Calculated properties

At the r2SCAN level, O-site P in BNbO4 (space group F-43m) (1 of 16 replaced) shows a ΔE_sub of 5.82 eV.

According to PBEsol, Sc-site Lu in In2N4ScY (space group C2/m) (1 of 4 replaced) has a ΔE_sub of 0.08 eV.

At the LDA level, Pt-site Pd (next to 6 Te) in Pt2Te3 (space group R-3m) (1 of 16 replaced) (remark: doubtful: it includes the strain energy of another functional's geometry) shows a ΔE_sub of 0.19 eV.

According to r2SCAN-L, Al-site Zn (site 1 of 5) in Al5As6In2Sb (space group Cm) (1 of 10 replaced) (remark: doubtful: it includes the strain energy of another functional's geometry) has a ΔE_sub of 1.14 eV.

At the HSE06 level, V substituting for Ti in Zr2TiSi2 (space group P4/mbm) (1 in 6) shows a ΔE_sub of 0.40 eV.

According to HSE06, Zn-site In (site 2 of 3) in AlSn3Sr2Zn4 (space group C222) (1 of 12 replaced) has a ΔE_sub of 0.33 eV.

According to rev-vdW-DF2, Mo-site vanadium (next to 2 S, 3 Se and 1 Te) in Mo4S2Se5Te (space group Pm) (1 of 16 replaced) (remark: doubtful: it includes the strain energy of another functional's geometry) has a ΔE_sub of -0.20 eV.

According to r2SCAN, Ge-site In (site 2 of 2) in Ga2Ge3N8Zn3 (space group Cmm2) (1 of 6 replaced) has a ΔE_sub of 1.27 eV.

According to LDA, vanadium-site Fe (site 4 of 4) in RuV15 (space group Pm-3m) (1 of 30 replaced) (remark: doubtful: it includes the strain energy of another functional's geometry) has a ΔE_sub of -0.76 eV.

At the rev-vdW-DF2 level, Pt-site Zn in BLa2Pd4Pt2 (space group I4/mmm) (1 of 8 replaced) (remark: doubtful: it includes the strain energy of another functional's geometry) shows a ΔE_sub of 1.83 eV.

At the HSE06+D3(BJ) level, Zr-site Sc (next to 6 S) in Hf3S6Se4Zr2 (space group P3m1) (1 of 6 replaced) (remark: doubtful: it includes the strain energy of another functional's geometry) shows a ΔE_sub of 0.71 eV.

According to TM, Pb substituting for Bi in Zr6RhBi2 (space group P-62m) (1 in 6) (remark: doubtful: it includes the strain energy of another functional's geometry) has a ΔE_sub of 0.58 eV.

According to SG4, Ti-site Hf in orthorhombic PdTi martensite (1 of 16 replaced) (remark: doubtful: it includes the strain energy of another functional's geometry) has a ΔE_sub of -0.15 eV.

According to MACE-MPA-0 (machine-learned potential), Pd-site Al in pyrite-type N2Pd (space group Pa-3) (1 of 16 replaced) has a ΔE_sub of -1.78 eV.

According to PET-OMAD-S (machine-learned potential), Ga-site Sn (next to 8 Ga, 2 Mg and 2 Zn) in Ga6MgZn (space group P4/mmm) (1 of 24 replaced) has a ΔE_sub of 0.13 eV.

At the HSE06+D3(BJ) level, Nb-site Bi in NbReS4 (space group P-1) (1 of 6 replaced) shows a ΔE_sub of 4.45 eV.

According to PBEsol, Ca-site Au in CaGe2O5 (space group Pbam) (1 of 4 replaced) has a ΔE_sub of 8.88 eV.

At the HSE06 level, Sn-site Nb in Ge3Si2Sn (space group P21) (1 of 4 replaced) (remark: doubtful: it includes the strain energy of another functional's geometry) shows a ΔE_sub of 2.48 eV.

At the LDA level, Sn-site As (5-fold site) in Au8Ba3Sn3 (space group P-1) (1 of 6 replaced) (remark: doubtful: it includes the strain energy of another functional's geometry) shows a ΔE_sub of 0.40 eV.

According to SOGGA, Sn-site Sb in Al3La3RhSn2 (space group P31m) (1 of 6 replaced) (remark: doubtful: it includes the strain energy of another functional's geometry) has a ΔE_sub of -0.33 eV.

At the rSCAN level, La-site Zr (9-fold site) in As5La8P (space group I-4) (1 of 16 replaced) (remark: doubtful: it includes the strain energy of another functional's geometry) shows a ΔE_sub of 1.29 eV.

At the HSE06 level, Ta-site Ti in AlSiTa4 (space group I422) (1 of 16 replaced) shows a ΔE_sub of -0.13 eV.

At the vdW-DF2 level, Zr substituting for Y (next to 2 Au and 4 Se) in Y5AuSe4 (space group I4/m) (1 in 20) shows a ΔE_sub of 1.35 eV.

At the PBEsol level, In-site Al (site 3 of 3) in In3N7Sc4 (space group Imm2) (1 of 6 replaced) shows a ΔE_sub of -2.59 eV.

According to HSE06, Ga-site Sn (site 1 of 2) in AlAs6Ga3In2 (space group P2) (1 of 6 replaced) (remark: doubtful: it includes the strain energy of another functional's geometry) has a ΔE_sub of 1.60 eV.

At the HSE06 level, Ge-site Sb in GeSi2Sn2 (space group C2/m) (1 of 6 replaced) (remark: doubtful: it includes the strain energy of another functional's geometry) shows a ΔE_sub of 0.88 eV.

According to PBEsol, O-site S (4-fold site) in GdKNaO5Ta (space group P4/nmm) (1 of 20 replaced) has a ΔE_sub of 3.17 eV.

According to GAM, Zn-site Sn in cubic TeZn (1 of 16 replaced) (remark: doubtful) has a ΔE_sub of 1.05 eV.

According to r2SCAN, Zn-site Hg in Mg3Pt3Zn2 (space group P63/mcm) (1 of 8 replaced) has a ΔE_sub of 0.99 eV.

At the HSE06 level, Cl-site Br in Cl6Cs2LiRh (space group P-3m1) (1 of 18 replaced) shows a ΔE_sub of 0.34 eV.

According to PBEsol, Te-site Se in In3SbTe2 (space group C2/m) (1 of 10 replaced) has a ΔE_sub of -0.27 eV.

According to PBEsol, Co-site Be in B2 CoGa (space group Pm-3m) (1 of 16 replaced) has a ΔE_sub of 1.20 eV.